Computed values

orthorhombic Fe$_{4}$Zr$_{3}$Ge$_{4}$ (Immm, No. 71)
functional: r²SCAN
calculated bandgap energy: 0.0 eV

rhombohedral LiB$_{4}$Se$_{3}$ (R-3, No. 148)
functional: HSE06
calculated bandgap energy: 1.4 eV

rhombohedral CoZnF$_{6}$ (R-3, No. 148)
functional: r2SCAN+U
calculated bandgap energy: 2.0 eV

rhombohedral Bi$_{2}$Fr$_{3}$Cl$_{9}$ (R3m, No. 160)
functional: DD-RSH-CAM with spin-orbit coupling
calculated bandgap energy: 4.7 eV

monoclinic AcK$_{3}$Br$_{6}$ (C2/m, No. 12)
functional: r2SCAN0
calculated bandgap energy: 6.5 eV

CdCN2 (R-3m)
functional: HSE06
calculated bandgap energy: 3.6 eV

AgPbF6 (P-1)
functional: HSE06
calculated bandgap energy: 2.7 eV

tetragonal ZnCdK$_{4}$S$_{4}$ (I-4, No. 82)
functional: HSE06
calculated bandgap energy: 3.2 eV

tetragonal Gd$_{2}$LiN$_{2}$ (P4/nmm, No. 129)
functional: r²SCAN
calculated bandgap energy: 0.0 eV

rhombohedral Mn$_{2}$Co$_{7}$Se$_{8}$ (R3m, No. 160)
functional: r²SCAN
calculated bandgap energy: 0.0 eV

tetragonal Ni$_{8}$V (I4/mmm, No. 139)
functional: PBE
calculated bandgap energy: 0.0 eV

rhombohedral PdMgBr$_{6}$ (R3, No. 146)
functional: vdW-DF-cx
calculated bandgap energy: 1.1 eV